Crystal  Space group  Case  Functional  Result
cubic ZrN  -  strained +6.75% in shear between [001] and [110]  r²SCAN  nearest-neighbor distance averaged over all atoms 2.294 Å; shortest bond length from N to its first coordination sphere 2.294 Å; largest N–ligand distance in the first coordination shell 2.294 Å
trigonal F2 I1 Na3  P$\bar{3}$m1  -  B1WC  theoretical E$_{g}$ (direct) 2.197 eV
orthorhombic Cl1 Ge1 H3  Cmc2$_{1}$  at 1.5 GPa  rev-vdW-DF2  volume per atom 14.2 Å^3/atom
rhombohedral Ba1 I1 Sb1 Sr1  R3m  -  LDA  electron effective mass 0.34 m0
rhombohedral Al3 In1 P2 Sb2  R3m  +1.5% biaxial strain parallel to (0001), zero out-of-plane strain  HSE06  theoretical E$_{g}$ (direct) 1.067 eV; energy relative to the unstrained structure 5.613 meV per atom; average in-plane stress (tensile positive) 2.230 GPa
tetragonal Ca1 Co1 Fe1 P2  I$\bar{4}$m2  -  PBEsol  density ρ 5.295 g cm⁻³; nearest-neighbor distance averaged over all atoms 2.344 Å; a 3.748 Å; unit cell dimension c 9.679 Å; average of the 20 shortest interatomic distances from the Ca site 3.132 Å
tetragonal Nb2 Pt3  I4/mmm  -  r²SCAN  wavenumber of the lowest-lying optical phonon at the Brillouin zone centre (negative if imaginary) 68.92 1/cm
tetragonal Li5 P1 Te1  P4/mmm  -  MACE-MPA-0 (machine-learned potential)  bulk elastic modulus 40 GPa